Calculated properties

Calculations on ordered Si0.5Ge0.125Sn0.375 (Cm) with LDA yield an average volume per atom of 24.4 Å³/atom.
Calculations on the cerium zirconium palladium antimonide CeZrPd2Sb2 (C2/m) (under uniaxial strain of +3% in the [11-20] direction) with SevenNet-l3i5 (machine-learned potential) yield an average volume per atom of 22.3 Å³/atom.